r²SCAN ΔSCF on r²SCAN+rVV10 geometries predicts that a C atom (in C4F5; bonded to 2 F and C, and to C of the surface) of reacted hexafluorobutadiene (split into C5H3F5 (with CH3 from the slab, with no bond to the surface) and F (on Si)) on a-SiO2 (4.1 Si-CH3/nm²) (coverage 0.69 per nm²) (remark: not checked against measurements; one small patch, and a learned potential made the glass; other products may be lower) has a C 1s CLS vs. the C site with 2 F and one C as bonded neighbors in gas-phase C4F6 of -0.39 eV, a ΔBE_initial-state(C 1s) vs. C bonded to 2 F and C in C4F6(g) of -0.20 eV and a final-state contribution to the C 1s core-level shift relative to C bonded to 2 F and C in gas-phase C4F6 of -0.19 eV.
ωB97M-V//r²SCAN+rVV10 predicts that the etch step (*Ge)2GeF2 + HF(g) + H2O(g) → (*Ge)GeF3 + *GeH + H2O(g) (HF breaking the Ge-Ge back bond, with H2O as the proton's relay; once the site has reacted with 1 HF) on Si0.5Ge0.5(100)-(2×1), with one H on each dimer atom (1.22 nm² cell) (remark: not checked against measurements; one random arrangement of the alloy) has a joint adsorption energy of both molecules prior to reaction, with negative values for bound states of -0.98 eV, an overall reaction energy, separated reactants to separated products of -0.11 eV, a ΔE from separated reactants to adsorbed products, prior to desorption of -0.49 eV and an energy of the desorbed gaseous product relative to its adsorbed state of 0.38 eV.
PBE0-D3(BJ) predicts that gaseous Zr(vinyl)4 has a d(Zr-C), centre to ligand of 2.191 Å, an intrinsic atomic orbital charge on the central Zr of 1.28 e and a q(Zr) of the central atom from Bader analysis of 2.23 e.
ωB97M-V//ωB97X-D3(BJ) gives the dissociative (e,2e) reaction of gas-phase C2H5F leading to neutral CH2FCH2 and the H⁺ ion (parent molecule: fluoroethane) a thermochemical threshold at 0 K of 17.80 eV.
optB88-vdW//rev-vdW-DF2 gives the reaction of adsorbed Al(CH3CH(CH2)CH3)2 with adsorbed ScI3 to give adsorbed Al(CH3CH(CH2)CH3)2I and ScI2 on the Al/Sc-terminated (111) surface of Al3Sc (remark: the same calculation in rev-vdW-DF2 missed its lab check; close to its periodic image, so may depend on the cell's size) an E_act vs. separately adsorbed reactants of 1.40 eV.
RPBE gives diffusion of the interstitial N along the Σ3 (111)[1-10] symmetric tilt grain boundary in CsCl-type RuAl (remark: not checked against measurements) a defect segregation energy with respect to bulk RuAl (negative = bound) of 0.16 eV.
ωB97M-V//r²SCAN+rVV10 predicts that HCl adsorbed on aminated monoclinic HfO2(001), with 3.8 bridging NH2 and 3.8 bridging OH per nm² (coverage 0.95 per nm², reacted: split into Cl (on Hf) and H (on O), 1 Cl-H bond opened) (remark: not checked against measurements; the surface is metastable, as it has a lower form; other products may be lower) has an adsorption energy with surface reaction, referenced to the gas-phase molecule (exothermic negative) of -1.50 eV.
r²SCAN+rVV10 predicts that the etch step (*Si)2(*SiH)Si(OH) + HF(g) + H2O(g) → (*Si)2SiF(OH) + *SiH2 + H2O(g) (HF breaking the Si-Si dimer bond, with H2O as the proton's relay) on Si(100)-(2×1) with one OH and one H on each dimer, all OH on the same side of the dimer row (1.18 nm² cell) has a Si-F distance of the newly formed bond in the product of 1.61 Å and a Si-H distance of the newly formed bond in the product of 1.48 Å.
transition-state theory on optB88-vdW//r²SCAN+rVV10 predicts that the reaction CCTBA → C12H9Co2O6* + H* (by C-H scission; CCTBA = dicobalt hexacarbonyl tert-butylacetylene) on pristine Ru(0001) (1.01 nm² cell, gas at 10 Pa) (remark: r2SCAN+rVV10 missed its lab check on sticking probabilities; the adsorbed molecule has a nearly broken bond) has a common logarithm of the net per-site reaction rate in s⁻¹ at 150 °C, competition from other reactions ignored of 4.1, a common logarithm of the net per-site reaction rate in s⁻¹ at 250 °C, competition from other reactions ignored of 4.1, a common logarithm of the net per-site reaction rate in s⁻¹ at 350 °C, competition from other reactions ignored of 4.0 and a common logarithm of the net per-site reaction rate in s⁻¹ at 450 °C, competition from other reactions ignored of 4.0.
scalar-relativistic r²SCAN predicts that a single gas-phase pair of neutral F and Sn atoms (lowest electronic state found) has an energy of the highest occupied orbital at an internuclear distance of 0.5 Å of -4.44 eV, an energy of the highest occupied orbital at an internuclear distance of 0.6 Å of -2.94 eV, an energy of the highest occupied orbital at an internuclear distance of 0.7 Å of -3.35 eV, an energy of the highest occupied orbital at an internuclear distance of 0.8 Å of -3.40 eV, an energy of the highest occupied orbital at an internuclear distance of 0.9 Å of -3.51 eV and an energy of the highest occupied orbital at an internuclear distance of 1 Å of -3.98 eV.
HSE06 gives C_i in hafnium zirconate (HfZrO4) (space group P21, no. 4) (an ordered alloy) a shortest C–O bond length, q = +4 of 1.27 Å, a shortest C–O bond length, q = +2 of 1.28 Å, a shortest C–O bond length, q = +1 of 1.35 Å, a shortest C–O bond length, q = 0 of 1.30 Å, a shortest C–O bond length, q = -1 of 1.39 Å and a shortest C–O bond length, q = -2 of 1.47 Å.
HSE06 on r²SCAN geometries gives an In atom (bonded to 4 O; 3.73 Å from the defect) at an O vacancy (charge 0; the missing O was bonded to 2 In and 1 Ga; nearest metals Ga at 1.7 Å, In at 1.9 Å, In at 2.7 Å, In at 3.5 Å and In at 3.6 Å) in amorphous InGaZnO4 (remark: such values missed their lab check, which had only other elements; a learned potential made the glass) a ¹¹⁵In NQCC (C_Q) of -184 MHz.
r²SCAN+rVV10 gives oxygen-deficient antipolar Pbca Hf0.5Zr0.5O2 with cation fractions of 6.25% Al and 6.25% Sc compensated by vacancies at 3.12% of the oxygen positions (stress-free, one quasi-random Hf14Zr14Al2Sc2O62 cell) an effective coordination number of Sc of 6.0, an average first-shell bond length of Sc of 2.142 Å, an effective coordination number of O of 3.3 and an average first-shell bond length of O of 2.112 Å.
r²SCAN + Boltzmann transport with a constant relaxation time gives PdSbSe (space group P213, no. 198) (r2SCAN structure) (remark: this method missed its lab check on Hall coefficients for a constant mean free path; the mean Hall coefficient's sign depends on the scattering that is assumed) an ordinary R_H (295 K, B → 0) of -8.24 ×10⁻¹⁰ m³/C.
CCSD(T)//ωB97X-D3(BJ) predicts that the unimolecular decomposition of SF2Br(g) to SF2(g) and Br(g) (remark: not checked against measurements) has a bond dissociation energy at 0 K of 0.41 eV.
rev-vdW-DF2 predicts that the reaction CH3NC(CH3)NC* → CH2NC(CH3)NC* + H* on Co/Si-terminated CoSi(100) (remark: this method missed its lab check) has an activation barrier relative to the adsorbed reactant of 0.67 eV.